Calculated properties

ferroelectric t-PbZr0.5Ti0.5O3(001) (P4mm) between (001)-oriented palladium plates with no voltage across them, 17 cation planes thick, ending in (Zr,Ti)O2, ordered alloy, fcc Pd strained to fit the film, abrupt single-domain model / r²SCAN+rVV10 (remark: not checked against measurements) / out-of-plane polarization in the film's middle as a share of the bulk's: 91 %
RhH(CO)4* → RhH(CO)3* + CO* on Rh(111) precovered with 9.9 H atoms/nm², 1.01 nm² cell / harmonic transition-state theory on rev-vdW-DF2 (remark: this method missed its lab check on clean surfaces' barriers; may be too fast, as any rise to the separated fragments isn't counted) / log10 of the reaction probability per collision from the gas (300 °C, if the layer doesn't block it): 0.0
hydroxylated wurtzite ZnO(10-10) (OH_t 3.0 nm⁻², OH_br 3.0 nm⁻², H2O 3.0 nm⁻²), N atom (in C4H13N2Si; bonded to 2 C and Si) of the adsorbed product of the step O-H* + SiH(NMe2)3 → O-SiH(NMe2)2* + HNMe2, coverage 0.75 per nm² / HSE06 ΔSCF on r²SCAN+rVV10 geometries (remark: not checked against measurements; the product may have lower forms) / core-level N 1s binding-energy shift (relative to N bonded to 2 C and Si in gaseous SiH(NMe2)3): -0.45 eV
Si, Bi–Sb defect pair (BiSi–SbSi), net spin 0 μB at charge +2 and 1 μB at charge +1 / DFT-HSE06 (remark: the pair isn't bound at some charges) / transition level above valence band (+2/+1): 0.79 eV / transition level below conduction band (+2/+1): 0.35 eV